DFT results

formula, symmetry, functional, energy lowering from the most stable collinear to a non-collinear spin structure [meV per magnetic atom], non-collinear energy gain ΔE at fixed cell and atomic positions [meV per magnetic atom], noncoplanar stabilization energy relative to the most stable coplanar or collinear spin configuration [meV per magnetic atom], energy gain of the lowest magnetic state found (collinear or noncollinear) over the trial's own order [meV per magnetic atom], net magnetic moment per magnetic atom with unconstrained spin directions [μB], magnetisation with non-collinear order allowed [T]
Ta₄Co₃Au₂, I4/mmm, DFT (r2SCAN), 0.0, 0.0, 0.0, 0.0, 1.89, 0.47